Simulation summary

Crystal  Case  Functional  Remark  Result
Al₂O₃ (amorphous, OH-terminated, rearranged) with Cl substituted for OH at an areal density of 3.6 nm⁻²  reaction OH(surface) + HCl(g) → Cl(surface) + H2O(g), in-plane supercell area: 1.11 nm2  rev-vdW-DF2//r2SCAN+rVV10  not checked against measurements; a rebuilt layer, which a real surface needn't reach; one patch of a glass that a learned potential made  mean reaction energy (from zero up to this coverage) -0.05 eV; mean reaction energy (from 1.8 per nm² up to this coverage) -0.03 eV
H/Al(110) with 26.7 H atoms nm⁻² adsorbed on the originally clean surface  reaction H(g) → H(surface), in-plane supercell area: 0.90 nm2  rev-vdW-DF2//r2SCAN+rVV10  r2SCAN+rVV10 missed its lab check; a rebuilt layer, which a real surface needn't reach  mean reaction energy (from zero up to this coverage) -2.45 eV
(2×1) Si(100) with H on every dimer atom, one each, after 0.8 nm⁻² of the H is displaced by Cl  reaction H(surface) + HCl(g) → Cl(surface) + H2(g), in-plane supercell area: 1.18 nm2  r2SCAN+rVV10  this method missed its lab check on metals  mean reaction energy (from zero up to this coverage) -0.85 eV
I/Pt(111) with 11.2 I atoms nm⁻² adsorbed on the originally clean surface  reaction HI(g) → I(surface) + 1/2 H2(g), in-plane supercell area: 0.80 nm2  rev-vdW-DF2//r2SCAN+rVV10  r2SCAN+rVV10 missed its lab check; a rebuilt layer, which a real surface needn't reach; r2SCAN+rVV10's magnetism here may be an artefact  mean reaction energy (from zero up to this coverage) -0.94 eV
initially bare Cu(110), after adsorbing 5.6 S per nm²  reaction S(g) → S(surface), 0.72 nm² cell  rev-vdW-DF2//r2SCAN+rVV10  r2SCAN+rVV10 missed its lab check  mean reaction energy (from zero up to this coverage) -4.86 eV
initially unpassivated, dimerized germanium (100) in the buckled p(2×2) structure, after adsorbing 3.1 hydrogen atoms per nm²  reaction H(g) → H(surface), in-plane supercell area: 1.28 nm2  rev-vdW-DF2//r2SCAN+rVV10  r2SCAN+rVV10 missed its lab check on metals  mean reaction energy (from zero up to this coverage) -2.84 eV
rearranged, fluorinated (1̄11) surface of monoclinic HfO₂ with fluorine on it, after exchange of 0.8 oxygen atoms per square nanometer for 2 F each  reaction O(surface) + F2(g) → 2 F(surface) + 1/2 O2(g), in-plane supercell area: 1.31 nm2  HSE06//r2SCAN+rVV10  not checked against measurements; a rebuilt layer, which a real surface needn't reach  mean reaction energy (from zero up to this coverage) -4.39 eV
initially bare wurtzite ZnO(101̄0) with 6.0 O/nm² each replaced by 2 F  reaction O(surface) + F2(g) → 2 F(surface) + 1/2 O2(g), in-plane supercell area: 1.34 nm2  rev-vdW-DF2//r2SCAN+rVV10  not checked against measurements  mean reaction energy (from zero up to this coverage) -4.50 eV
2×1 dimer-reconstructed (100) face of Si₀.₅Ge₀.₅, with one Cl bonded to each dimer atom, once it has adsorbed 19.6 × 10¹⁴ O cm⁻²  reaction 1/2 O2(g) → O(surface), in-plane supercell area: 1.23 nm2  RPBE//r2SCAN+rVV10  r2SCAN+rVV10 missed its lab check on metals; a rebuilt layer, which a real surface needn't reach; one random arrangement of the alloy  mean reaction energy (from zero up to this coverage) -3.31 eV; mean reaction energy (from 13.1 per nm² up to this coverage) -3.31 eV
clean AlN(101̄0) surface after uptake of 8.6 F atoms/nm²  reaction 1/2 F2(g) → F(surface), in-plane supercell area: 0.93 nm2  HSE06//r2SCAN+rVV10  not checked against measurements; a rebuilt layer, which a real surface needn't reach  mean reaction energy (from zero up to this coverage) -4.17 eV; mean reaction energy (from 6.5 per nm² up to this coverage) -3.88 eV
Cl/Ir(111) with 7.9 Cl atoms nm⁻² adsorbed on the originally clean surface  reaction HCl(g) → Cl(surface) + 1/2 H2(g), in-plane supercell area: 0.76 nm2  RPBE//r2SCAN+rVV10  r2SCAN+rVV10 missed its lab check  mean reaction energy (from zero up to this coverage) -0.16 eV
initially bare CoSi2(111), ending in a Si-Co-Si trilayer, after adsorbing 0.9 H per nm²  reaction 1/2 H2(g) → H(surface), in-plane supercell area: 1.10 nm2  RPBE//r2SCAN+rVV10  not checked against measurements  mean reaction energy (from zero up to this coverage) -0.39 eV
rearranged form of bare β-Si3N4(0001), after replacing 2 N by 3 O at 0.7 places per nm²  reaction 2 N(surface) + 3 H2O(g) → 3 O(surface) + 2 NH3(g), in-plane supercell area: 1.50 nm2  RPBE//r2SCAN+rVV10  not checked against measurements; its edge-sharing tetrahedra may be unusually reactive  mean reaction energy (from zero up to this coverage) -4.10 eV
clean TiN(100) surface after uptake of 11.2 H atoms/nm²  reaction 1/2 H2(g) → H(surface), in-plane supercell area: 0.71 nm2  rev-vdW-DF2//r2SCAN+rVV10  not checked against measurements; a rebuilt layer, which a real surface needn't reach  mean reaction energy (from zero up to this coverage) 0.08 eV; mean reaction energy (from 8.4 per nm² up to this coverage) 0.14 eV
initially bare Mo(110), after adsorbing 21.5 F per nm²  reaction HF(g) → F(surface) + 1/2 H2(g), 0.84 nm² cell  r2SCAN+rVV10  this method missed its lab check; a rebuilt layer, which a real surface needn't reach  mean reaction energy (from zero up to this coverage) -1.04 eV
initially bare (110) surface of rutile TiO₂ after exchanging 0.9 oxygen atoms per square nanometer for 2 bromine atoms apiece  reaction O(surface) + 2 HBr(g) → 2 Br(surface) + H2O(g), in-plane supercell area: 1.15 nm2  rev-vdW-DF2//r2SCAN+rVV10  not checked against measurements; a rebuilt layer, which a real surface needn't reach; sensitive to the slab's thickness  mean reaction energy (from zero up to this coverage) -1.15 eV
F/W(110) with 21.2 F atoms nm⁻² adsorbed on the originally clean surface  reaction 1/2 F2(g) → F(surface), in-plane supercell area: 0.85 nm2  RPBE//r2SCAN+rVV10  r2SCAN+rVV10 missed its lab check; a rebuilt layer, which a real surface needn't reach  mean reaction energy (from zero up to this coverage) -3.28 eV; mean reaction energy (from 14.2 per nm² up to this coverage) -3.00 eV
clean NiAl(110) surface after uptake of 4.3 I atoms/nm²  reaction 1/2 I2(g) → I(surface), in-plane supercell area: 0.92 nm2  RPBE//r2SCAN+rVV10  r2SCAN+rVV10 missed its lab check  mean reaction energy (from zero up to this coverage) -1.09 eV; mean reaction energy (from 1.1 per nm² up to this coverage) -1.10 eV
hydroxylated β-Ga2O3(010), with 5.8 terminal OH and 5.8 bridging OH per nm², after replacing 8.7 OH per nm² by F  reaction OH(surface) + HF(g) → F(surface) + H2O(g), 1.37 nm² cell  RPBE//r2SCAN+rVV10  not checked against measurements; a rebuilt layer, which a real surface needn't reach  mean reaction energy (from zero up to this coverage) -0.30 eV; mean reaction energy (from 5.8 per nm² up to this coverage) -0.16 eV
restructured a-Ta₂O₅ with OH groups after adsorption of 0.8 HF molecules per nm²  reaction HF(g) → HF(surface, split or whole), in-plane supercell area: 1.27 nm2  RPBE//r2SCAN+rVV10  not checked against measurements; one patch of a glass that a learned potential made  mean reaction energy (from zero up to this coverage) -0.79 eV
initially bare bixbyite In2O3(111), after replacing 0.6 O per nm² by S  reaction O(surface) + H2S(g) → S(surface) + H2O(g), in-plane supercell area: 1.78 nm2  RPA@PBEsol//r2SCAN+rVV10  not checked against measurements  mean reaction energy (from zero up to this coverage) -1.34 eV
S-substituted monoclinic ZrO₂(1̄11) (6.8 O/nm² replaced, initially bare surface)  reaction O(surface) + H2S(g) → S(surface) + H2O(g), in-plane supercell area: 1.33 nm2  HSE06//r2SCAN+rVV10  not checked against measurements  mean reaction energy (from zero up to this coverage) 0.21 eV; mean reaction energy (from 5.3 per nm² up to this coverage) 0.73 eV
monolayer MoS2, after adsorbing 0.7 O per nm²  reaction O(g) → O(surface), 1.40 nm² cell  HSE06//r2SCAN+rVV10  not checked against measurements  mean reaction energy (from zero up to this coverage) -3.05 eV